Computed values

Within r2SCAN, the (001) face of As1 Cr2 (P4/nmm) (terminated by Cr over As) is found to have a work function Φ of 3.8 eV. Within HSE06, strontium hydride iodide (P4/nmm) is found to have a calculated E_g (monolayer) of 4.97 eV.